DFT results

1. H interstitial in amorphous In-Ga-Sn-O (In:Ga:Sn = 4:1:1), 155-atom sample no. 4, Fermi level at the conduction band minimum, against ½H2: HSE06 hybrid DFT (remark: a learned potential made the glass; not checked against measurements) formation energy E^f[X^q] of the lowest-energy site, q = +1 -1.64 eV, minimum E_form over sites (q = -1, non-hydride structures omitted at q = -1) 0.97 eV
2. H interstitial in amorphous In-Ga-Zn-O (In:Ga:Zn = 2:2:1), 168-atom sample no. 6, Fermi level at the conduction band minimum, against ½H2: DD-PBE0 (remark: a learned potential made the glass; not checked against measurements; includes a lasting rearrangement of the glass) lowest formation energy over all sites for a hydroxyl next to two trapped electrons at charge -1 -0.47 eV
3. H interstitial in amorphous Sn-Zn-O (Sn:Zn = 1:2), 154-atom sample no. 4, Fermi level at the conduction band minimum, against ½H2: r2SCAN meta-GGA (remark: a learned potential made the glass; not checked against measurements) formation energy E^f[X^q] of the lowest-energy site, q = +1 -1.28 eV, minimum E_form over sites (q = -1, non-hydride structures omitted at q = -1) 0.96 eV
4. H interstitial in amorphous Ga-Zn-O (Ga:Zn = 1:5), 150-atom sample no. 7, Fermi level at the conduction band minimum, against ½H2: HISS (remark: a learned potential made the glass; not checked against measurements) minimum E_form over sites (q = -1, non-hydride structures omitted at q = -1) -0.30 eV
5. an O vacancy in amorphous In-Zn oxide (In:Zn = 1:2), 156-atom sample no. 7, Fermi level at the conduction band minimum, against ½O2: DD-PBE0 (remark: a learned potential made the glass; not checked against measurements) formation energy E^f[X^q] of the lowest-energy site, q = 0 2.57 eV
6. interstitial H in amorphous In-Zn oxide (In:Zn = 1:1), 162-atom sample no. 5, Fermi level at the conduction band minimum, against ½H2: HISS (remark: a learned potential made the glass; not checked against measurements; includes a lasting rearrangement of the glass) lowest formation energy over all sites for a hydroxyl next to two trapped electrons at charge -1 0.10 eV
7. H interstitial in amorphous In-Ti-O (In:Ti = 5:1), 155-atom sample no. 6, Fermi level at the conduction band minimum, against ½H2: DD-PBE0 (remark: a learned potential made the glass; not checked against measurements) formation energy E^f[X^q] of the lowest-energy site, q = +1 -0.92 eV, minimum E_form over sites (q = -1, non-hydride structures omitted at q = -1) 0.49 eV
8. oxygen vacancy in amorphous indium–gallium–zinc oxide (In:Ga:Zn atomic ratio 5:1:3), 168-atom sample no. 2, Fermi level at the conduction band minimum, against ½O2: HSE06 hybrid DFT (remark: a learned potential made the glass; not checked against measurements) formation energy E^f[X^q] of the lowest-energy site, q = +2 1.14 eV